{"formula": "Mg3SbBi", "sg": "P3m1", "case": "In substituting for Mg (next to 3 Bi and 3 Sb), under -0.8% of biaxial strain in the (0001) plane, 1 in 18", "xc": "DFT (PBEsol)", "substitutional energy [eV]": 0.94}
{"formula": "orthorhombic Sc₃In₂N₅", "sg": "No. 71", "case": "Al_Sc (site 1 of 2), 1 of 9 replaced", "xc": "DFT-LDA", "substitutional energy [eV]": 2.19}
{"formula": "W", "case": "Ag_W, 1 of 32 replaced", "xc": "DFT (PBEsol)", "substitutional energy [eV]": 2.41}
{"formula": "rhombohedral TiSn₃S₈", "sg": "No. 166", "case": "Te_S (next to 2 Sn and 1 Ti), 1 of 16 replaced", "xc": "DFT-LDA", "remark": "doubtful: it includes the strain energy of another functional's geometry", "substitutional energy [eV]": 0.84}
{"formula": "tetragonal CdIn₂O₄", "sg": "No. 141", "case": "Si_In, 1 of 8 replaced", "xc": "DFT (PBE)", "remark": "doubtful", "substitutional energy [eV]": -1.79}
{"formula": "monoclinic NbMo₃As₄", "sg": "No. 6", "case": "P_As (site 1 of 4), (001) biaxial strain ε∥ = -1% (ordered-cell indexing), 1 of 16 sublattice sites", "xc": "PET-MAD-S 1.6 (machine-learned potential)", "substitutional energy [eV]": -0.71}
{"formula": "tetragonal Al₂PAs", "sg": "No. 115", "case": "Zn_Al (next to 4 P), 1 of 16 replaced", "xc": "DFT-LDA", "remark": "doubtful: it includes the strain energy of another functional's geometry", "substitutional energy [eV]": 1.54}
{"formula": "In4TeSe2S", "sg": "P3m1", "case": "Zn substituting for In (site 2 of 4), 1 in 16", "xc": "PET-MAD-S 1.6+D3(BJ) (machine-learned potential)", "substitutional energy [eV]": 0.47}
{"formula": "1H-CaAlSi", "case": "Ge_Si, 1 of 8 replaced", "xc": "PBE+D3", "substitutional energy [eV]": -0.17}
{"formula": "Mo4SeS3Te4", "case": "W substituting for Mo (next to 2 S, 1 Se and 3 Te) in a sheet, 1 in 16", "xc": "DFT (PBEsol)", "substitutional energy [eV]": 0.41}
{"formula": "TaVC2", "sg": "R-3m", "case": "W substituting for Ta, 1 in 7", "xc": "optB86b-vdW", "remark": "doubtful: it includes the strain energy of another functional's geometry", "substitutional energy [eV]": 1.54}
{"formula": "rhombohedral YSc₅In₂N₈", "sg": "No. 160", "case": "C_N (site 7 of 8), 1 of 24 replaced", "xc": "SevenNet-0+D3(BJ) (machine-learned potential)", "substitutional energy [eV]": 2.23}
{"formula": "MoW2N3", "sg": "R32", "case": "P substituting for N, 1 in 12", "xc": "PET-MAD-S 1.6 (machine-learned potential)", "substitutional energy [eV]": 1.10}
{"formula": "tetragonal Ti₅CN₄", "sg": "No. 87", "case": "Mo_Ti (next to 2 C and 4 N), 1 of 15 replaced", "xc": "DFT (PBE)", "substitutional energy [eV]": 2.59}
{"formula": "rhombohedral Hf₂Zr₂CN₃", "sg": "No. 160", "case": "B_N (next to 6 Zr), 1 of 12 replaced", "xc": "DFT (PBEsol)", "substitutional energy [eV]": 2.68}
{"formula": "hexagonal TiMoTe₄", "sg": "No. 187", "case": "Bi_Mo, 1 of 4 replaced", "xc": "rev-vdW-DF2", "remark": "doubtful", "substitutional energy [eV]": 2.76}
{"formula": "monoclinic W₂Mo₂SSe₇", "sg": "No. 6", "case": "As_Se (site 5 of 7), 1 of 14 replaced", "xc": "PBE+D3(BJ)", "substitutional energy [eV]": 1.45}
{"formula": "Ru2CoNiAl4", "sg": "R-3m", "case": "Mn substituting for Ru, 1 in 8", "xc": "PET-OMat-S (machine-learned potential)", "substitutional energy [eV]": 1.20}
{"formula": "GaAlPSb", "sg": "R3m", "case": "Sn substituting for Al, 1 in 7", "xc": "DFT (PBEsol)", "substitutional energy [eV]": 0.99}
{"formula": "rhombohedral W₂CTa", "sg": "No. 166", "case": "Bi_Ta, 1 of 7 replaced", "xc": "SevenNet-l3i5 (machine-learned potential)", "substitutional energy [eV]": 1.71}
{"formula": "monoclinic Ir₂PtNiSi₄", "sg": "No. 6", "case": "Sb_Si (site 2 of 4), 1 of 16 replaced", "xc": "r2SCAN meta-GGA", "substitutional energy [eV]": 1.69}
{"formula": "orthorhombic W₂MoSi₆", "sg": "No. 21", "case": "Nb_Mo, 1 of 4 replaced", "xc": "SevenNet-0 (machine-learned potential)", "substitutional energy [eV]": -0.21}
{"formula": "rhombohedral InGaZnO₄", "sg": "No. 160", "case": "Al_Ga, 1 of 4 replaced", "xc": "PET-OMat-S (machine-learned potential)", "substitutional energy [eV]": -2.79}
{"formula": "InBP2", "sg": "R3m", "case": "Si substituting for P (4-fold site), 1 in 14", "xc": "DFT (PBE)", "substitutional energy [eV]": 1.31}